Computed values

We ran HSE06+D3 on As2OSe2 [C2/m] and found that its density is 5.097 g cm⁻³, its average distance from each atom to its closest neighbor is 2.160 Å, its cell parameter a is 10.97 Å, its length of lattice vector b is 3.916 Å, its c is 10.04 Å and its interaxial angle β in the conventional cell is 101.8 degrees.
We ran PBEsol on Cs2MoOBr5 [I4mm] and found that its atomic volume is 33 Å³/atom.
When Sn3Te2S2 [C2/m] is calculated with LDA (remark: doubtful: it includes the strain energy of another functional's geometry), the heat of formation is -0.4 eV atom⁻¹.
When a neutral Pb vacancy in PbSe3 [Pnma] (32-atom cell, Pb-rich) is calculated with r2SCAN, the formation enthalpy is 1.9 eV.
When neutral H in an interstitial position (H_{i}) in RbAgSiF6 [P312] (27-atom cell, from the pure elements) is calculated with PBEsol, the formation enthalpy is 0.7 eV.
We ran LDA on Ba3In2Sn3 [Cmcm] (remark: doubtful: it includes the strain energy of another functional's geometry) and found that its heat of formation is -0.6 eV atom⁻¹.
When an Ag dopant on an Au site (Ag_{Au}) in Ti4AuC2As [P-6m2] (1 in 4) is calculated with rMS-RPBEl (remark: doubtful: it includes the strain energy of another functional's geometry), the substitutional energy is 0.8 eV.
When the (100) surface of BaRuZnP [P4/nmm] (5.9 Å film) is calculated with r2SCAN, the average DOS within approximately ±0.2 eV of the Fermi level is 0.615 states/eV per atom.
When neutral Pd on the Pt site (Pd_{Pt}) in Fe4PtPd3 [Pmma] (32-atom cell) is calculated with PBEsol, the mean radial displacement of the defect's first coordination shell (positive outward) is 0.002 Å and the largest host-atom relaxation distance is 0.013 Å.
When an Ag dopant on a Ru site (Ag_{Ru}) (14-fold site) in NbRu2RhAl2 [P4mm] (1 in 8) is calculated with r2SCAN+rVV10, the average DOS within approximately ±0.4 eV of the Fermi level is 0.522 states/eV per atom.
When Nb12Al13Co [P1] (middle pair) is calculated with r2SCAN (remark: doubtful), the energy change ΔE on forming the pair from isolated defects is 0.275 eV.
When a Sc dopant on a Ti site (Sc_{Ti}) in Hf2TiSiC4 [P3m1] (1 in 4) is calculated with LDA (remark: doubtful), the total spin moment ms of the cell is 0.011 μ_B and the highest spin magnetic moment among all atomic sites is 0.000 μ_B.
When inverse Heusler Mn2FeAl(110) [F-43m] (6.0 Å film) is calculated with PBEsol (remark: doubtful), the WF is 4.9 eV.
When pyrite-type GeN2(001) (9.4 Å film) is calculated with rev-vdW-DF2, the calculated bandgap is 0.9 eV.
We ran PBEsol on a neutral Ba vacancy (V_{Ba}) in Ba2UCu2S5 [C2/m] (30-atom cell) and found that its mean radial displacement of the defect's first coordination shell (positive outward) is 0.043 Å and its largest host-atom relaxation distance is 0.199 Å.
When a neutral Ni vacancy (V_{Ni}) (5-fold site) in Ni4GeSi [P4mm] (24-atom cell, from the pure elements) is calculated with SevenNet-l3i5 (machine-learned potential), the formation enthalpy is 0.7 eV.
When Sb substituting for Ge (site 1 of 5) in Sn5Ge5Si2 [P3m1] (1 in 15) is calculated with TM (remark: doubtful: it includes the strain energy of another functional's geometry), the substitutional energy is 0.5 eV.
When a Pb dopant on a Sn site (Pb_{Sn}) in SnZrNb2S8 [P3m1] (1 in 4) is calculated with r2SCAN+D3(BJ), the substitutional energy is 1.5 eV.
We ran r2SCAN on neutral Zn on the Cd site (Zn_{Cd}) in CdHgZn2Te4 [Pmm2] (32-atom cell) and found that its mean radial displacement of the defect's first coordination shell (positive outward) is -0.144 Å and its largest host-atom relaxation distance is 0.145 Å.
In the lab, undoped AgAlO2 (β, cristobalite type) shows a band gap of 2.95 eV. When a Cu dopant on an Ag site (Cu_{Ag}) in 2H delafossite AgAlO2 (1 in 8) is calculated with rev-vdW-DF2, the calculated width of the largest electronic gap close to EF is 1.280 eV and the calculated energy separation between the highest filled and lowest empty states is 1.280 eV.
When Th2S2SeH2 [R-3m] is calculated with LDA, the electron effective mass is 0.71 m0.
We ran rVV10 on a two-dimensional structure of Hf2Ti2SnS10 [C2/m] (2 layers) and found that its electron effective mass is 0.50 m0.
When Ga substituting for Co (site 2 of 2) in Co3Ni [I4/mmm] (1 in 24) is calculated with r2SCAN, the average DOS within approximately ±0.4 eV of the Fermi level is 0.811 states/eV per atom, the spin polarization near the Fermi level is -66.08 %, the total spin moment ms of the cell is 47.04 μ_B and the highest spin magnetic moment among all atomic sites is 1.988 μ_B.
When MgHfBi(100) [P4/nmm] (6.5 Å film) is calculated with PBEsol, the WF is 3.9 eV.
When LaC8 [P6/mmm] is calculated with optPBE-vdW, the average DOS within approximately ±0.4 eV of the Fermi level is 0.209 states/eV per atom.
When a Ca dopant on a Sr site (Ca_{Sr}) in Sr2Pt3AgAl4 [P-4m2] (1 in 8) is calculated with r2SCAN, the substitutional energy is -0.1 eV.
When CsNdS2(11-20) [R-3m] (4.2 Å film) is calculated with r2SCAN+SOC, the magnetic moment per atom is 0.7 μB/atom.
When a Ga dopant on a Ge site (Ga_{Ge}) in V4GeSiN2 [P-6m2] (1 in 4) is calculated with HSE06, the average DOS within approximately ±0.4 eV of the Fermi level is 0.545 states/eV per atom.
We ran PBEsol on a (001)-oriented slab of MgYPd (about 13 Å thick (on the ordered crystal's own axes), with Lu for the outermost Y) and found that its average DOS within approximately ±0.2 eV of the Fermi level is 0.737 states/eV per atom.
When Sr3NiAg(110) [C2/m] (12.0 Å film) is calculated with WC, the average DOS within approximately ±0.2 eV of the Fermi level is 0.759 states/eV per atom.
We ran HSE06 on Y3Au5(10-10) [P-62m] (12.6 Å film) and found that its average DOS within approximately ±0.2 eV of the Fermi level is 0.583 states/eV per atom.
When Ba4H4Se4I3Br [Cm] is calculated with LDA (remark: doubtful: it includes the strain energy of another functional's geometry), the heat of formation is -1.3 eV atom⁻¹.